Calculated properties

At the r2SCAN+rVV10 level, bulk Janus 3R-MoSeS shows a thermal pressure at 300 K (a) of 1.8 MPa/K, a thermal pressure at 300 K (b) of 1.8 MPa/K and a thermal pressure at 300 K (c) of 0.62 MPa/K.

At the r²SCAN level, La2GeS5 (P21/c, monoclinic) (at a temperature of 600 K) shows a lattice thermal conductivity (a) of 0.85 W/(m K), a lattice thermal conductivity (b) of 0.98 W/(m K) and a lattice thermal conductivity (c) of 0.92 W/(m K).

At the r²SCAN level, ErCuSb2 (P4/nmm) shows a superconducting temperature at other mu star without 4f moments (0.10) of 0.50 K and a superconducting temperature at other mu star without 4f moments (0.16) of 0.00 K.

According to r²SCAN, Mg4CdS5 (I-4m2, tetragonal) (at a temperature of 300 K) has a frequency below which heat is carried in 100 nm grains (50%) of 106 cm-1 and a frequency below which heat is carried in 100 nm grains (90%) of 189 cm-1.